Calculated properties

[DFT-r2SCAN] LaIr2Ge2 in P4/nmm, no. 129, neutral missing Ge atom (v_Ge) (5-fold site), supercell size: 30 atoms, reference: pure elements: E_form = 3.55 eV
[DFT-PBEsol] Ag3Zn6GaB2O12 in I222, no. 23: E_f = -1.45 eV/atom
[HSE06+D3(BJ)] Hf3Sn2S7Se3 in P3m1, no. 156, substitutional P impurity at the Se site (P_Se) (site 3 of 3), substituted fraction x = 1/9 (remark: doubtful): calculated largest Eg near the Fermi energy = 0.755 eV
[r2SCAN+SOC] TiRh2Sn in I4/mmm, no. 139 (remark: doubtful: it includes the strain energy of another functional's geometry): E_f = -0.78 eV/atom
[DFT-r2SCAN] 211 MAX phase Nb2AlC, substitutional Ca impurity at the Nb site (Ca_Nb), substituted fraction x = 1/16: substitution energy E_sub = 2.17 eV
[HSE12s] Te2As2S in R-3m, no. 166, 2D slab, 2L: electron band mass = 0.09 m₀
[DFT-r2SCAN] GaAl6P2As5 in R3m, no. 160, substitutional Si impurity at the Al site (Si_Al) (site 6 of 6), substituted fraction x = 1/18 (remark: doubtful): net magnetic moment of the simulation cell (spin only) = 0.378 Bohr magnetons, largest on-site spin moment = 0.065 Bohr magnetons
[HISS] SrZn3 in Pmmn, (100) surface, 6.4 Å film: calculated energy band gap = 0.00 eV
[PBEsol+DMFT] CoNi7 in Fm-3m, no. 225, substitutional Pt impurity at the Ni site (Pt_Ni) (next to 12 Ni), substituted fraction x = 1/28: maximum PM-phase persistent d-shell moment = 1.504 Bohr magnetons, highest instantaneous on-site magnetic moment of the d electrons = 1.831 Bohr magnetons
[DFT-PBEsol] Zr2CoGe2 in C2/m, no. 12: E_f = -0.83 eV/atom
[DFT-HSE06] Ga2Al3As5 in C2, no. 5, neutral As-on-Al antisite defect (As_Al) (site 2 of 2), supercell of 40 atoms (remark: doubtful): calculated largest Eg near the Fermi energy = 0.909 eV
[SOGGA] Ir2Ga in P2/m, neutral Ga vacancy, 24-atom cell: average DOS within approximately ±0.4 eV of the Fermi level = 0.743 states/eV per atom
[DFT-PBEsol] Pt3Au in Pm-3m, no. 221: θD from elastic constants = 235.1 K
[r2SCAN+rVV10] Cd2SnBr6 in C2/m, no. 12: calculated largest Eg near the Fermi energy = 2.512 eV, calculated HOMO-LUMO gap = 2.512 eV
[DFT (LDA)] TaW2S3Se3 in Cm, no. 8 (remark: doubtful: it includes the strain energy of another functional's geometry): E_f = -0.87 eV/atom
[DFT-PBEsol] KSnH in P-1, no. 2, substitutional In impurity at the Sn site (In_Sn), substituted fraction x = 1/12: substitution energy E_sub = 0.67 eV
[DFT-r2SCAN] ScHf2Zr3N6 in C2/m, no. 12, (010) face, 4.8 Å thick layer: average DOS within approximately ±0.2 eV of the Fermi level = 0.568 states/eV per atom
[DFT-PBEsol] Cu3Pd3In2SnSb in Pm: average DOS within approximately ±0.4 eV of the Fermi level = 0.306 states/eV per atom, Cu6In2SnSb–Pd6In2SnSb mixing energy (Pmm2 endmembers as reference) = -52.48 meV per atom
[TASK] KTl4Br5 in Immm, no. 71: calculated largest Eg near the Fermi energy = 4.391 eV, calculated HOMO-LUMO gap = 4.391 eV
[DFT-HSE06] lanthanum monogermanide (LaGe) in Pnma, no. 62, substitutional Ga impurity at the Ge site (Ga_Ge), 6.25% Ga doping: average DOS within approximately ±0.4 eV of the Fermi level = 0.615 states/eV per atom
[DFT-HSE06] La5As4Sb in Immm, no. 71, substitutional Ge impurity at the As site (Ge_As) (site 1 of 2), substituted fraction x = 1/12: average DOS within approximately ±0.4 eV of the Fermi level = 0.273 states/eV per atom
[DFT-PBEsol] In3GaAl2N4P2 in C2, no. 5 (remark: doubtful: it relaxed to a cell whose proportions differ from the given one's by over 8%): average DOS within approximately ±0.4 eV of the Fermi level = 0.083 states/eV per atom, Ga2AlN2P–In2AlN2P mixing energy (Imm2 endmembers as reference) = 10.71 meV per atom
[DFT-PBEsol] BaPt2Al2 in Cmme, Zn substituting for Al (4-fold site), 1 in 12: average DOS within approximately ±0.4 eV of the Fermi level = 0.548 states/eV per atom
[DFT-HSE06] Mg4La2PtPd in Amm2, Lu substituting for La (next to 10 Mg and 3 Pd), 1 in 6: average DOS within approximately ±0.4 eV of the Fermi level = 0.454 states/eV per atom